Simulation summary

According to phonons alone in r2SCAN, at 300 K, niobium nitride (P-62m) has an electron mean free path λ at room temperature (r2SCAN) of 27.7 nm.
At the phonons alone in r2SCAN, at 300 K level, HfIr2Zn (Fm-3m) shows an electron mean free path λ at room temperature (r2SCAN) of 78.0 nm.